First-principles data

compound  case  method  remark  relative energy (enthalpy) with respect to AbbA BccB stacking [meV per unit cell]  van der Waals gap (distance between facing atomic planes) [angstrom]
parallel bilayer of GaS in AbbA AbbA stacking  under a vertical pressure of 4 GPa, sites lettered from the bottom, anions in capitals  rev-vdW-DF2  not checked against measurements  229.94  3.295